Calculated properties

Crystal & Symmetry & System & Theory & Remark & Result \\
\hline
Zr & P63/mmc & C migration by the interstitial mechanism & PBEsol on rescaled r2SCAN geometries & the same calculation in r2SCAN missed its lab check on diffusivities & 3D migration energy barrier E$_{m}$ without zero-point correction 2.23 eV; 3D diffusion barrier with r2SCAN zero-point correction 2.20 eV \\
tantalum nitride & P-62m, No. 189 & Ar$_{i}$ diffusion, on the way Ar takes a site of N and pushes that atom out & r2SCAN+rVV10 on rescaled r2SCAN geometries & not checked against measurements; the small cell strains the interstitial, raising its energy; the small cell strains the saddle, raising its energy; a lower path may have been missed & 3D migration energy barrier E$_{m}$ without zero-point correction 3.73 eV; 3D diffusion barrier with r2SCAN zero-point correction 3.71 eV \\
trimolybdenum silicide & Pm-3n, No. 223 & P$_{i}$ diffusion & r2SCAN meta-GGA & not checked against measurements & 3D migration energy barrier E$_{m}$ without zero-point correction 0.16 eV; zero-point-corrected energy barrier to three-dimensional migration 0.14 eV \\
titanium disilicide & Cmcm, No. 63 & B$_{i}$ diffusion, on the way B takes a site of Si and pushes that atom out & r2SCAN+rVV10 on rescaled r2SCAN geometries & not checked against measurements; one hop wasn't confirmed by a DFT saddle, so a barrier may be higher; reaching this path from the most stable site may cost more & 3D migration energy barrier E$_{m}$ without zero-point correction 1.71 eV; 3D diffusion barrier with r2SCAN zero-point correction 1.65 eV \\